boundary diffusion of Ti in fcc Cu along the Σ11 (113)[1-10] symmetric tilt boundary was studied in DFT (PBEsol) (remark: the same calculation in r2SCAN missed its lab check), where its substitutional Ti energy relative to the most stable Ti site there equals 0.00 eV and its energy of the Ti–vacancy pair on the Cu lattice sites above the Ti ground-state configuration there equals 0.75 eV.